Calculated properties

PBE+D3 run on α-tin(II) oxide, neutral Sn self-interstitial (Sn_i), 32-atom supercell finished: density of states within about 0.4 eV of the Fermi level = 0.163 states/eV per atom
DFT-PBEsol run on C15 ZrZn2 (Fd-3m), Cd substituting for Zn, 1 in 16 (remark: doubtful) finished: density of states within about 0.4 eV of the Fermi level = 0.950 states/eV per atom
DFT (LDA) run on Fe3NiB4 (Pm, no. 6), substitutional C on the B site (C_B) (site 1 of 4), doped with 25% carbon finished: density of states within about 0.4 eV of the Fermi level = 0.706 states/eV per atom, spin polarisation near the Fermi level = -31.35 %, net spin moment of the cell = 1.73 μB, largest spin moment on one atom = 0.674 μB
SCAN run on MoW3 (I4/mmm, no. 139), +1% biaxial strain in the (001) plane finished: density of states within about 0.4 eV of the Fermi level = 0.460 states/eV per atom
WC run on WMo2 (P-3m1) finished: density of states within about 0.4 eV of the Fermi level = 0.615 states/eV per atom
r²SCAN+SOC run on Zr3TiN4 (P4/mmm, no. 123), neutral Zr vacancy (V_Zr) (site 1 of 2), +0.75% biaxial strain in the (001) plane, 32-atom supercell finished: density of states within about 0.4 eV of the Fermi level = 0.354 states/eV per atom
DFT (LDA) run on Ti4AlGeC2 (P-6m2, no. 187), substitutional Hg on the Al site (Hg_Al), (0001) biaxial strain ε_∥ = -1.2% (ordered-cell indexing), 1 of 4 sublattice sites finished: density of states within about 0.4 eV of the Fermi level = 0.419 states/eV per atom
SCAN run on NbMoS2Se2 (Pm, no. 6) finished: density of states within about 0.4 eV of the Fermi level = 0.481 states/eV per atom
DFT (LDA) run on Mg2SnPCl3 (P4/mmm, no. 123) finished: density of states within about 0.4 eV of the Fermi level = 0.131 states/eV per atom
DFT-PBEsol run on vacancy-ordered double perovskite Rb2WCl6, neutral Rb vacancy (V_Rb), 36-atom supercell (remark: doubtful: the average over energy may be far from the value at the Fermi level itself, and can even change the other way) finished: density of states within about 0.4 eV of the Fermi level = 0.729 states/eV per atom
DFT (r2SCAN) run on LuNi2B2C (I4/mmm) (remark: doubtful) finished: density of states within about 0.4 eV of the Fermi level = 0.394 states/eV per atom
DFT (r2SCAN) run on MoReS2Te2 (Imm2, no. 44) finished: density of states within about 0.4 eV of the Fermi level = 0.408 states/eV per atom